DFT results

Crystal, Method, Remark, Enthalpy of bond dissociation at 298 K [kJ mol⁻¹], "ΔG (298 K, 1 bar) [kJ mol⁻¹]", "ΔG (500 K, 1 bar) [kJ mol⁻¹]", "ΔG (700 K, 1 bar) [kJ mol⁻¹]"
gas-phase reaction Sb(OH) → Sb + OH, ωB97M-V//PBE0-D3(BJ), not checked against measurements, 300.2, 270, 249, 228